Relaxed structures from a DFT study of interstitial C near the interface of nitrided SiO2 on 4H-SiC(11-20)

They can include metastable forms and reference structures, such as a clean host or a free molecule. Learned potentials proposed many of the starting structures, and made any amorphous part.

A periodic cell (C69H4N12O60Si107, charge -1, net moment 1 μB), relaxed in r2SCAN:
252
Lattice="10.6618 0 0 0 10.0772 0 0.2082 1.0451 27.3764" pbc="T T T"
C 2.674 2.022 0.497
Si 2.625 0.077 0.593
Si 0.887 2.826 0.597
Si 9.796 5.386 0.639
Si 8.02 0.432 0.739
N 0.659 4.588 0.741
Si 4.802 5.432 0.667
N 4.716 7.188 0.676
Si 6.264 7.913 0.691
C 6.321 9.758 0.707
Si 6.272 2.866 0.791
N 6.338 4.614 0.838
Si 0.864 7.807 0.77
N 0.967 9.564 0.843
N 7.862 2.168 0.927
N 9.92 7.13 0.88
C 0.028 2.11 2.14
C 3.044 4.28 2.088
Si 1.532 5.196 2.132
C 3.602 9.597 2.125
Si 0.071 0.215 2.173
Si 5.337 0.252 2.202
C 5.318 2.17 2.249
Si 3.479 2.558 2.168
Si 8.906 2.79 2.197
C 8.902 4.678 2.159
Si 7.163 5.297 2.227
C 3.963 5.371 2.24
C 1.765 7.079 2.194
C 7.182 7.197 2.178
Si 3.662 7.357 2.176
Si 8.952 7.8 2.196
C 8.954 9.704 2.164
Si 2.716 0.146 3.698
Si 8.07 0.267 3.739
Si 0.903 2.727 3.732
Si 0.941 7.767 3.736
C 0.923 9.653 3.743
C 6.296 9.73 3.738
C 2.658 2.034 3.762
C 8.059 2.161 3.766
Si 6.258 2.775 3.772
C 0.841 4.62 3.783
C 6.361 4.656 3.82
Si 9.773 5.283 3.763
C 9.806 7.179 3.768
Si 6.32 7.854 3.764
Si 4.666 5.401 3.868
C 4.594 7.268 3.863
Si 0.061 0.227 5.283
Si 5.388 0.246 5.275
C 5.376 2.139 5.301
C 10.7 2.118 5.292
Si 3.594 2.745 5.25
Si 8.934 2.762 5.305
C 3.615 4.645 5.26
C 8.941 4.649 5.327
Si 1.828 5.275 5.252
Si 7.196 5.289 5.333
C 1.848 7.17 5.281
C 7.191 7.186 5.307
Si 3.63 7.825 5.309
Si 8.952 7.806 5.301
C 3.609 9.692 5.29
C 8.942 9.693 5.289
C 2.717 2.143 6.826
C 8.04 2.138 6.846
Si 0.942 2.758 6.815
Si 6.264 2.766 6.829
C 0.958 4.646 6.824
C 6.268 4.655 6.85
Si 4.488 5.276 6.826
Si 9.848 5.283 6.831
C 9.848 7.177 6.838
Si 0.961 7.794 6.816
Si 6.279 7.802 6.823
C 0.95 9.684 6.836
C 6.274 9.691 6.824
Si 2.721 10.327 6.815
Si 8.051 10.322 6.823
C 4.502 7.172 6.853
C 5.378 2.14 8.368
C 10.714 2.135 8.367
Si 3.602 2.761 8.364
Si 8.937 2.76 8.372
C 3.608 4.648 8.372
C 8.944 4.649 8.373
Si 1.835 5.277 8.357
Si 7.166 5.285 8.37
C 1.844 7.173 8.363
C 7.175 7.178 8.364
Si 3.617 7.801 8.373
Si 8.952 7.799 8.361
C 3.609 9.693 8.37
C 8.945 9.688 8.369
Si 5.386 10.323 8.353
Si 10.722 10.317 8.37
C 2.712 2.137 9.921
C 8.044 2.137 9.921
Si 0.933 2.755 9.904
Si 6.266 2.765 9.895
C 0.941 4.645 9.903
C 6.276 4.654 9.912
Si 4.502 5.284 9.899
Si 9.827 5.276 9.905
C 4.514 7.181 9.918
C 9.843 7.172 9.901
Si 0.959 7.795 9.892
Si 6.29 7.803 9.891
C 0.949 9.685 9.93
C 6.28 9.691 9.889
Si 2.725 10.318 9.911
Si 8.058 10.32 9.902
C 5.384 2.15 11.433
C 10.706 2.131 11.449
C 3.622 4.659 11.442
Si 1.836 5.269 11.429
Si 7.154 5.288 11.443
C 1.853 7.176 11.423
C 7.182 7.184 11.427
Si 8.969 7.801 11.43
Si 5.401 10.325 11.415
Si 8.922 2.748 11.466
Si 3.594 2.767 11.457
C 8.927 4.642 11.456
Si 3.634 7.801 11.454
C 3.613 9.698 11.464
C 8.943 9.693 11.45
Si 10.72 10.31 11.476
C 2.668 2.146 13.045
Si 0.893 2.723 13.012
Si 6.252 2.772 12.985
C 0.935 4.627 12.982
C 6.269 4.662 13.025
Si 4.484 5.291 13
Si 9.848 5.285 12.96
C 4.557 7.174 13.026
C 9.892 7.172 12.967
Si 1 7.79 12.976
Si 6.323 7.799 12.981
C 6.295 9.694 12.958
Si 2.708 10.338 13.008
Si 8.073 10.299 13.014
C 8.021 2.127 13.05
C 0.954 9.678 13.084
N 2.017 7.108 14.248
N 10.578 2.007 14.332
N 5.226 2.144 14.267
N 3.495 4.627 14.32
N 7.326 7.14 14.287
Si 1.885 5.372 14.412
Si 8.941 7.818 14.442
N 9.013 9.581 14.358
Si 5.347 10.457 14.371
Si 8.994 2.766 14.541
Si 3.643 2.874 14.47
C 9.002 4.669 14.549
Si 7.245 5.38 14.468
Si 3.593 7.823 14.485
C 3.651 9.688 14.488
Si 10.603 10.331 14.565
H 3.143 10.045 15.394
O 6.345 10.109 15.584
O 0.922 5.155 15.734
H 8.418 2.276 15.813
O 6.472 4.923 15.816
O 9.647 7.111 15.757
Si 9.982 5.499 15.915
O 4.185 7.324 15.918
O 3.141 2.523 16
O 0.452 9.902 16.085
O 4.161 4.681 17.132
Si 5.745 5.042 17.234
Si 6.404 10.013 17.162
Si 3.335 3.323 17.413
O 9.539 5.046 17.407
Si 4.648 7.59 17.439
O 5.157 9.11 17.643
O 7.796 9.349 17.571
Si 0.55 9.971 17.716
O 6.413 1.411 17.771
O 5.85 6.558 17.773
O 0.423 1.44 18.139
O 1.903 3.59 18.085
O 6.405 3.991 18.262
O 1.969 9.417 18.261
O 4.217 2.497 18.506
O 3.439 7.323 18.477
O 10.095 9.147 18.569
Si 5.824 2.555 18.717
Si 0.959 2.668 19.025
Si 9.872 5.013 18.986
Si 8.54 9.282 18.997
O 0.431 6.036 19.314
Si 2.748 8.496 19.349
O 10.32 3.529 19.442
O 7.899 8.014 19.76
O 8.611 5.482 19.896
O 8.27 10.582 19.936
O 3.939 9.31 20.067
O 6.295 2.305 20.224
O 1.835 2.188 20.288
O 1.781 7.895 20.502
Si 0.654 6.773 20.746
Si 8.424 6.861 20.75
Si 7.206 1.185 20.962
O 9.891 7.391 21.225
O 6.157 10.115 21.449
Si 4.564 9.778 21.479
O 3.782 1.064 21.819
Si 2.385 1.859 21.761
O 1.029 5.692 21.896
O 7.423 6.645 21.985
O 8.049 1.947 22.114
O 1.215 0.988 22.472
O 4.28 8.6 22.541
O 2.703 3.187 22.633
O 9.672 4.09 22.59
O 6.984 4.22 22.857
Si 8.307 3.282 23.009
Si 10.83 5.112 23.151
Si 6.793 5.792 23.229
O 5.261 6.304 23.48
Si 4.878 7.86 23.848
O 10.15 6.304 23.963
Si 1.05 10.851 24.073
Si 2.358 3.397 24.208
O 1.177 4.483 24.229
O 6.292 8.542 24.159
O 10.154 10.817 24.422
O 1.855 9.541 24.51
O 8.552 2.838 24.552
O 7.626 5.983 24.601
O 1.754 2.029 24.814
O 8.864 8.261 24.84
O 7.579 10.555 24.911
Si 9.03 6.667 25.049
O 3.612 3.829 25.105
O 3.885 8.101 25.102
Si 8.887 1.383 25.176
Si 7.455 8.974 25.164
Si 2.779 9.096 25.77
O 9.358 6.171 26.541
O 3.351 10.4 26.587
Si 4.042 3.998 26.665
O 7.159 8.496 26.664
O 9.136 1.336 26.76
H 0.344 3.48 26.766
O 5.601 3.475 26.839
O 1.788 8.313 26.776
O 4.167 5.627 26.912
H 5.984 1.058 27.191

A periodic cell (C69H4N12O60Si107), relaxed in r2SCAN:
252
Lattice="10.6618 0 0 0 10.0772 0 0.2082 1.0451 27.3764" pbc="T T T"
C 2.67 2.045 0.514
Si 2.62 0.078 0.593
Si 0.866 2.818 0.585
Si 9.78 5.388 0.614
Si 8.015 0.43 0.731
N 0.651 4.588 0.711
Si 4.77 5.43 0.67
N 4.701 7.161 0.724
Si 0.85 7.826 0.741
Si 6.262 7.902 0.691
C 6.312 9.749 0.704
Si 6.256 2.856 0.796
N 0.962 9.579 0.834
N 7.845 2.171 0.926
N 6.278 4.615 0.883
N 9.914 7.131 0.866
C 0.021 2.112 2.133
C 3.059 4.32 2.102
C 8.903 4.675 2.145
Si 1.501 5.232 2.079
C 3.599 9.589 2.128
Si 0.064 0.219 2.17
Si 5.34 0.24 2.206
Si 3.487 2.538 2.185
Si 8.897 2.786 2.194
Si 7.169 5.301 2.236
C 1.756 7.1 2.169
C 7.183 7.193 2.175
Si 3.639 7.411 2.187
Si 8.954 7.801 2.19
C 8.95 9.703 2.158
C 5.314 2.164 2.256
C 3.904 5.371 2.307
Si 2.716 0.146 3.706
Si 8.073 0.259 3.74
Si 0.896 2.722 3.728
C 0.881 4.618 3.749
Si 9.788 5.284 3.749
Si 0.939 7.773 3.733
C 0.924 9.66 3.737
C 6.295 9.721 3.737
C 2.658 2.051 3.764
C 8.063 2.154 3.764
Si 6.269 2.763 3.783
C 6.387 4.646 3.824
C 9.812 7.178 3.758
Si 6.326 7.845 3.763
Si 4.712 5.377 3.919
C 4.588 7.242 3.854
Si 0.064 0.227 5.287
Si 5.394 0.241 5.283
C 0.045 2.119 5.287
C 5.383 2.134 5.303
Si 3.604 2.74 5.271
Si 8.941 2.757 5.307
C 3.632 4.639 5.271
C 8.967 4.645 5.314
Si 1.844 5.277 5.252
Si 7.221 5.286 5.344
C 1.851 7.17 5.27
C 7.196 7.182 5.302
Si 3.63 7.818 5.316
Si 8.959 7.804 5.302
C 3.614 9.689 5.285
C 8.947 9.69 5.285
C 2.724 2.138 6.827
C 8.05 2.136 6.842
Si 0.95 2.756 6.818
Si 6.275 2.762 6.838
C 0.972 4.645 6.814
C 6.285 4.652 6.849
Si 4.504 5.275 6.843
Si 9.862 5.281 6.834
C 4.509 7.17 6.849
C 9.854 7.175 6.832
Si 0.966 7.794 6.819
Si 6.288 7.8 6.829
C 0.955 9.682 6.831
C 6.281 9.688 6.823
Si 2.727 10.322 6.823
Si 8.059 10.319 6.827
C 5.387 2.137 8.367
C 10.723 2.134 8.362
Si 3.611 2.758 8.373
Si 8.947 2.758 8.377
C 3.619 4.645 8.373
C 8.956 4.648 8.368
Si 1.846 5.277 8.36
Si 7.179 5.283 8.378
C 1.851 7.172 8.357
C 7.183 7.176 8.361
Si 3.624 7.8 8.379
Si 8.96 7.798 8.365
C 3.616 9.691 8.368
C 8.952 9.687 8.366
Si 0.067 10.316 8.374
Si 5.394 10.321 8.359
C 2.72 2.135 9.92
C 8.053 2.136 9.918
Si 0.942 2.754 9.907
Si 6.275 2.763 9.901
C 0.951 4.643 9.898
C 6.286 4.652 9.911
Si 4.511 5.282 9.907
Si 9.837 5.275 9.908
C 4.521 7.179 9.916
C 9.851 7.171 9.898
Si 0.966 7.794 9.895
Si 6.298 7.802 9.896
C 0.956 9.684 9.927
C 6.288 9.689 9.888
Si 2.731 10.316 9.916
Si 8.065 10.319 9.906
C 5.391 2.148 11.431
C 10.714 2.13 11.446
C 3.63 4.657 11.442
Si 1.845 5.268 11.432
Si 7.163 5.287 11.448
C 1.86 7.175 11.42
C 7.189 7.183 11.426
Si 8.976 7.8 11.433
C 8.95 9.692 11.448
Si 5.408 10.324 11.419
Si 8.93 2.747 11.469
Si 3.602 2.765 11.462
C 8.935 4.641 11.453
Si 3.641 7.8 11.458
C 3.62 9.697 11.463
Si 10.727 10.309 11.479
C 2.675 2.145 13.043
C 8.029 2.127 13.048
Si 0.9 2.723 13.014
Si 6.26 2.772 12.988
C 0.942 4.626 12.979
C 6.276 4.662 13.024
Si 4.492 5.291 13.004
Si 9.855 5.284 12.963
C 4.564 7.173 13.025
C 9.899 7.171 12.964
Si 1.006 7.789 12.977
Si 6.329 7.798 12.984
C 6.302 9.693 12.957
Si 2.714 10.338 13.01
Si 8.079 10.299 13.016
C 0.96 9.678 13.081
N 2.023 7.107 14.244
N 10.585 2.006 14.329
N 5.232 2.143 14.264
N 3.501 4.627 14.318
N 7.333 7.139 14.284
Si 1.892 5.371 14.414
Si 8.947 7.818 14.444
N 9.019 9.58 14.354
Si 5.353 10.456 14.374
Si 9.001 2.766 14.543
Si 3.65 2.874 14.473
C 9.008 4.669 14.547
Si 7.252 5.379 14.472
Si 3.598 7.823 14.488
C 3.657 9.688 14.488
Si 10.609 10.33 14.566
H 3.148 10.045 15.394
O 6.351 10.107 15.583
O 0.928 5.154 15.732
H 8.423 2.273 15.812
O 6.476 4.921 15.815
O 9.655 7.111 15.754
Si 9.988 5.499 15.916
O 4.189 7.323 15.918
O 3.145 2.522 15.999
O 0.455 9.898 16.082
O 4.164 4.68 17.127
Si 5.748 5.041 17.234
Si 6.405 10.012 17.163
Si 3.336 3.324 17.413
O 9.537 5.044 17.403
Si 4.651 7.588 17.441
O 5.159 9.109 17.642
O 7.8 9.35 17.569
Si 0.55 9.968 17.714
O 6.411 1.41 17.77
O 5.854 6.556 17.772
O 0.422 1.439 18.131
O 1.901 3.591 18.077
O 6.408 3.99 18.262
O 1.969 9.414 18.255
O 4.215 2.499 18.507
O 3.442 7.32 18.479
O 10.096 9.146 18.571
Si 5.824 2.555 18.716
Si 0.955 2.669 19.013
Si 9.867 5.01 18.982
Si 8.54 9.281 18.995
O 0.424 6.035 19.312
Si 2.745 8.493 19.344
O 10.317 3.526 19.438
O 7.895 8.012 19.755
O 8.604 5.476 19.894
O 8.267 10.577 19.94
O 3.931 9.315 20.065
O 6.292 2.303 20.225
O 1.833 2.192 20.279
O 1.776 7.896 20.499
Si 0.648 6.775 20.74
Si 8.418 6.857 20.741
Si 7.2 1.181 20.959
O 9.883 7.384 21.228
Si 4.555 9.783 21.473
O 6.148 10.115 21.453
Si 2.379 1.865 21.748
O 3.771 1.065 21.826
O 1.024 5.695 21.895
O 7.413 6.641 21.978
O 8.04 1.94 22.12
O 1.199 1.008 22.468
O 4.262 8.607 22.541
O 2.697 3.193 22.628
O 9.658 4.096 22.591
O 6.97 4.215 22.863
Si 8.296 3.279 23.003
Si 10.818 5.117 23.141
Si 6.78 5.789 23.215
O 5.249 6.305 23.482
Si 4.873 7.865 23.834
O 10.143 6.308 23.965
O 6.291 8.547 24.138
Si 1.043 10.862 24.062
Si 2.34 3.403 24.193
O 1.16 4.487 24.229
O 10.152 10.806 24.434
O 1.865 9.558 24.496
O 8.547 2.835 24.551
O 7.608 5.988 24.596
O 1.746 2.036 24.818
O 8.857 8.263 24.866
O 7.569 10.553 24.94
Si 9.013 6.664 25.035
O 3.591 3.84 25.106
O 3.9 8.113 25.112
Si 8.883 1.382 25.171
Si 7.439 8.97 25.157
Si 2.782 9.11 25.751
O 9.326 6.16 26.536
O 3.354 10.407 26.596
H 0.342 3.463 26.749
Si 4.025 3.988 26.653
O 7.104 8.473 26.652
O 9.136 1.347 26.761
O 5.585 3.49 26.84
O 1.786 8.329 26.761
O 4.105 5.617 26.964
H 5.975 1.045 27.187

A periodic cell (C69H4N12O60Si107, charge -1, net moment 1 μB), relaxed in r2SCAN:
252
Lattice="10.6618 0 0 0 10.0772 0 0.2082 1.0451 27.3764" pbc="T T T"
C 2.687 2.039 0.452
Si 2.624 0.085 0.585
Si 0.886 2.833 0.567
Si 4.559 5.233 0.553
Si 9.799 5.376 0.643
Si 7.986 0.383 0.734
N 0.673 4.593 0.732
Si 0.838 7.838 0.733
Si 6.153 7.803 0.711
C 6.277 9.675 0.71
Si 6.246 2.817 0.8
N 4.605 6.989 0.783
N 0.955 9.592 0.812
N 7.842 2.133 0.917
N 6.156 4.568 0.922
N 9.902 7.13 0.859
C 3.304 4.445 1.707
Si 1.677 5.241 2.031
C 0.03 2.118 2.118
Si 3.526 2.651 2.084
C 8.87 4.67 2.135
C 1.746 7.133 2.148
C 3.599 9.595 2.127
Si 0.065 0.228 2.155
Si 5.332 0.23 2.21
Si 8.899 2.779 2.175
Si 7.1 5.284 2.226
C 7.154 7.175 2.178
Si 8.935 7.791 2.18
C 8.947 9.695 2.159
C 5.325 2.138 2.257
Si 3.63 7.353 2.278
C 3.732 5.429 2.647
Si 2.731 0.199 3.677
Si 8.08 0.272 3.736
C 2.701 2.129 3.704
Si 0.928 2.754 3.695
C 0.944 4.64 3.697
Si 9.822 5.284 3.716
Si 0.949 7.787 3.714
C 0.938 9.684 3.727
C 6.31 9.736 3.743
C 8.072 2.165 3.76
Si 6.265 2.77 3.775
C 6.364 4.654 3.845
C 9.815 7.185 3.75
Si 6.342 7.865 3.782
C 4.631 7.301 3.937
Si 4.695 5.418 4.074
Si 1.865 5.292 5.242
Si 0.079 0.247 5.272
Si 5.401 0.259 5.28
C 0.07 2.14 5.272
C 5.393 2.149 5.31
Si 3.615 2.765 5.266
Si 8.961 2.772 5.291
C 8.993 4.658 5.302
Si 7.24 5.297 5.338
C 1.863 7.189 5.269
C 7.219 7.194 5.318
Si 8.976 7.814 5.297
Si 3.64 7.862 5.341
C 3.611 9.734 5.288
C 8.961 9.704 5.285
C 3.635 4.646 5.398
Si 2.731 0.271 6.822
C 2.73 2.157 6.832
C 8.065 2.152 6.838
Si 0.959 2.777 6.809
Si 6.286 2.78 6.834
C 0.978 4.664 6.817
Si 9.874 5.295 6.827
C 9.867 7.189 6.837
Si 0.978 7.808 6.813
Si 6.298 7.814 6.833
C 0.963 9.699 6.831
C 6.29 9.704 6.827
Si 8.07 10.334 6.819
C 6.302 4.671 6.864
Si 4.514 5.294 6.901
C 4.518 7.194 6.882
C 0.071 2.149 8.363
C 5.397 2.155 8.372
Si 3.619 2.776 8.375
Si 8.956 2.774 8.371
C 3.627 4.662 8.421
C 8.967 4.663 8.373
Si 1.854 5.292 8.361
Si 7.192 5.299 8.384
C 1.86 7.189 8.364
C 7.194 7.192 8.373
Si 3.632 7.82 8.393
Si 8.97 7.813 8.363
C 3.623 9.711 8.377
C 8.961 9.702 8.368
Si 0.075 10.331 8.367
Si 5.402 10.337 8.357
C 2.727 2.15 9.929
C 8.061 2.151 9.921
Si 0.949 2.768 9.905
Si 6.283 2.779 9.901
C 0.958 4.658 9.907
C 6.295 4.668 9.924
Si 4.519 5.298 9.931
Si 9.845 5.289 9.909
C 4.53 7.195 9.936
C 9.859 7.185 9.905
Si 0.974 7.808 9.895
Si 6.307 7.817 9.901
C 0.963 9.699 9.93
C 6.295 9.705 9.894
Si 2.738 10.333 9.917
Si 8.073 10.333 9.903
C 5.398 2.162 11.438
Si 1.851 5.281 11.437
C 1.867 7.188 11.427
C 7.197 7.197 11.436
Si 8.983 7.813 11.434
Si 5.414 10.338 11.42
C 10.72 2.143 11.45
Si 3.608 2.779 11.466
Si 8.936 2.76 11.468
C 3.637 4.671 11.466
C 8.943 4.654 11.461
Si 7.171 5.3 11.454
Si 3.648 7.814 11.466
C 3.626 9.711 11.471
C 8.956 9.705 11.451
Si 10.733 10.322 11.476
Si 0.905 2.733 13.017
Si 6.266 2.784 12.991
C 0.947 4.638 12.989
C 6.282 4.674 13.037
Si 4.497 5.303 13.018
Si 9.861 5.295 12.968
C 4.57 7.185 13.037
C 9.905 7.183 12.972
Si 1.012 7.8 12.979
Si 6.336 7.81 12.989
C 6.307 9.706 12.963
Si 2.719 10.35 13.013
Si 8.084 10.311 13.015
C 8.034 2.139 13.052
C 2.68 2.156 13.052
C 0.965 9.688 13.082
N 10.59 2.014 14.336
N 5.238 2.155 14.272
N 3.507 4.637 14.336
N 2.028 7.118 14.252
N 7.338 7.151 14.295
Si 1.896 5.382 14.421
Si 8.952 7.828 14.448
N 9.022 9.59 14.357
Si 5.357 10.468 14.375
Si 9.006 2.775 14.546
Si 3.655 2.884 14.478
Si 7.256 5.391 14.481
Si 3.603 7.834 14.492
C 3.661 9.699 14.494
C 9.013 4.679 14.558
Si 10.612 10.336 14.56
H 3.154 10.058 15.399
O 6.352 10.119 15.59
O 0.933 5.166 15.743
H 8.428 2.282 15.816
O 6.478 4.942 15.83
O 9.657 7.12 15.763
Si 9.993 5.508 15.925
O 4.192 7.329 15.923
O 3.153 2.522 16.006
O 0.457 9.881 16.072
O 4.159 4.682 17.143
Si 5.743 5.051 17.245
Si 6.402 10.018 17.168
Si 3.339 3.319 17.422
O 9.551 5.054 17.416
Si 4.641 7.599 17.447
O 5.151 9.119 17.645
O 7.788 9.341 17.575
Si 0.531 9.968 17.702
O 6.419 1.415 17.78
O 5.837 6.564 17.793
O 0.369 1.446 18.082
O 1.901 3.571 18.087
O 6.407 3.997 18.269
O 1.953 9.442 18.266
O 4.222 2.499 18.516
O 3.418 7.339 18.471
O 10.085 9.142 18.568
Si 5.83 2.56 18.726
Si 0.936 2.639 18.995
Si 9.88 5.01 18.997
Si 8.529 9.269 19.001
O 0.436 6.032 19.334
Si 2.733 8.513 19.346
O 10.323 3.521 19.445
O 7.888 7.996 19.756
O 8.618 5.47 19.911
O 8.251 10.562 19.946
O 3.932 9.324 20.056
O 1.8 2.078 20.232
O 6.3 2.311 20.233
O 1.769 7.913 20.502
Si 0.648 6.786 20.759
Si 8.419 6.852 20.755
Si 7.198 1.182 20.973
O 9.879 7.4 21.229
Si 4.54 9.765 21.484
O 6.127 10.133 21.467
Si 2.304 1.783 21.726
O 3.715 1.019 21.856
O 1.022 5.72 21.92
O 7.419 6.629 21.989
O 8.065 1.937 22.112
O 1.123 0.917 22.427
O 4.264 8.554 22.51
O 2.564 3.141 22.566
O 9.708 4.071 22.654
O 7.005 4.201 22.855
Si 8.325 3.261 23.025
Si 0.189 5.129 23.189
Si 6.787 5.77 23.228
O 5.246 6.266 23.467
Si 4.86 7.826 23.825
O 10.142 6.31 23.997
Si 0.96 10.805 24.032
O 6.287 8.501 24.099
Si 2.309 3.339 24.157
O 1.254 4.549 24.25
O 10.07 10.708 24.397
O 1.848 9.551 24.477
O 8.534 2.781 24.561
O 7.614 5.957 24.605
O 1.582 2.031 24.759
O 8.816 8.24 24.927
O 3.654 3.577 24.994
O 7.503 10.512 24.964
Si 9.006 6.644 25.077
O 3.882 8.118 25.084
Si 8.837 1.316 25.179
Si 7.378 8.926 25.185
Si 2.763 9.107 25.743
Si 4.076 3.907 26.528
O 4.277 5.552 26.527
O 9.332 6.128 26.562
O 6.965 8.4 26.643
O 3.347 10.396 26.578
H 0.33 3.488 26.743
O 1.753 8.332 26.737
O 9.111 1.283 26.759
O 5.613 3.383 26.836
H 5.942 11.076 27.202
